DFT results

crystal; system; functional; remark; result
m-ZrO2 (-111) slab in vacuum (P21/c, 6 cation layers); H2O coverage of 2 per 44 Å² on each side; r2SCAN+rVV10; "not checked against measurements; sensitive to the arrangement of H; the k-mesh can miss a band edge"; "ionisation energy (mean of both faces) 6.61 eV; electron affinity averaged over both surfaces 2.42 eV; computed VBM–CBM gap (counting any surface states) 4.2 eV"
vacuum-separated HfO2 (001) slab containing 6 cation planes and constructed from the tetragonal structure (space group P42/nmc); (a, b, c) = (3.6, 3.6, 5.2) Å for indexing, 2:1 Cl-for-O exchange on both faces, 1 O replaced per face per 25 Å² cell; one-shot HSE06 on r2SCAN+rVV10 orbitals and geometries; "not checked against measurements; the film left that phase as it relaxed, and what it became depends on the search; the k-mesh can miss a band edge"; "ionization energy of the surface with the higher vacuum level 9.04 eV; IP (surface with the lower vacuum level) 7.92 eV; electron affinity (EA) at the higher-vacuum-level face 4.55 eV; E_vac − E_CBM on the side where the vacuum level is lower 3.43 eV; computed VBM–CBM gap (counting any surface states) 4.5 eV"
antipolar o-Hf0.5Zr0.5O2 (100) film (Pbca, freestanding, 6 cation layers thick); indexed with a = 10.0 Å, b = 5.2 Å, c = 5.1 Å, alternating Hf/Zr layers, no adsorbates; HSE06 on r2SCAN+rVV10 geometries; "not checked against measurements; the k-mesh can miss a band edge"; "ionisation energy (mean of both faces) 8.12 eV; electron affinity averaged over both surfaces 2.88 eV; computed VBM–CBM gap (counting any surface states) 5.2 eV"